Simulation summary

crystal	symmetry	case	method	defect formation enthalpy ΔHf [eV]
BiNiLaBaO6	Cm	neutral V_Ba defect, 40-atom cell, from the pure elements	DFT-PBEsol	7.1
RhMnCaP2	I-4m2	neutral O_i defect, 25-atom cell, from the pure elements	DFT-r2SCAN	-1.6
Sn2CoY6	P31m	neutral Y_Sn defect, 27-atom cell, from the pure elements	r²SCAN+rVV10+SOC	2.4
Ag6SrBa2	P-31m	neutral Sr_Ba defect, 27-atom cell, from the pure elements	DFT-PBEsol	0.0
Ga3In2As5	Cm	neutral V_In defect, 30-atom cell, from the pure elements	MACE-MPA-0 (machine-learned potential)	1.9
ZnCd3Se2Te2	Pmm2	neutral Cd_Te defect (next to 4 Cd), 32-atom cell, from the pure elements	DFT-HSE06	2.9
CdSn6ZnO8	Pm	neutral Sn vacancy (site 2 of 6), 32-atom cell, from the pure elements	r²SCAN+D3(BJ)	1.6
Al2AuMg8	Immm	neutral V_Au defect, 44-atom cell, from the pure elements	PET-MAD-S 1.6 (machine-learned potential)	2.2